Simulation summary

Ga2AlAsSb2 [Cm] by revPBE (remark: doubtful: it includes the strain energy of another functional's geometry) -> energy of formation -0.22 eV per atom